1. 1T-TiSe₂: r2SCAN (remark: doubtful: it includes the strain energy of another functional's geometry) ΔEf -1.27 eV per atom
2. ordered Al₀.₂₅In₀.₂₅Ga₀.₅Sb (No. 8): MACE-MPA-0 (machine-learned potential) ΔEf -0.15 eV per atom
3. Au1 Cu1 Ge2 (No. 164): PBE ΔEf 0.03 eV per atom
4. α-quartz GeO₂: WC (remark: doubtful: it includes the strain energy of another functional's geometry) ΔEf -1.60 eV per atom; vs experiment: formation enthalpy = -1.904 eV/atom (quartz type)
5. Co2 Si2 Zr1 (No. 139): PBEsol ΔEf -0.87 eV per atom
6. HfZr2TiO8 (I-42m): r2SCAN+rVV10 ΔEf -3.76 eV per atom
7. Nb1 Si4 Ti1 (No. 22): PBE (remark: doubtful: it includes the strain energy of another functional's geometry) ΔEf -0.56 eV per atom
8. ordered Zr₀.₂₅Ti₀.₇₅N (No. 12): PBE (remark: doubtful: it includes the strain energy of another functional's geometry) ΔEf -1.77 eV per atom